Calculated properties

compound  system  method  remark  result
α-Al2O3 (0001) (hydroxylated, bridging OH: 15.3 nm⁻²)  Sn atom (bonded to 4 O, and to O of the surface) of intact adsorbed Sn(OMe)4, coverage 0.73 per nm²  r2SCAN+rVV10  -  shortest Sn–O bond length 1.99 Å; Sn-O bond length (max) 2.03 Å; Sn–O bond length to the surface 2.08 Å; vertical distance above the highest heavy atom of the adsorbate-free surface 2.2 Å
gaseous bis(1-dimethylamino-2-methyl-2-propoxo)tin (Sn(dmamp)2)  Sn atom (bonded to 2 O and 2 N), isolated molecule  r2SCAN+rVV10  -  shortest Sn–O bond length 2.05 Å; Sn-O bond length (max) 2.06 Å; shortest Sn–N bond length 2.52 Å; Sn-N bond length (max) 2.54 Å
pristine (110) facet of rutile-type SnO2  surface Sn atom (bonded to 5 O, and to Cl of the adsorbate; 1.5 Å below the adsorbate-free surface's top heavy atom; one of 2 alike) beside the adsorbed product of the step HfCl4 → HfCl3* + Cl*, coverage 0.78 per nm²  r2SCAN+rVV10  the product may have lower forms  shortest Sn–O bond length 2.03 Å; Sn-O bond length (max) 2.12 Å; d(Sn–Cl_ads) 2.56 Å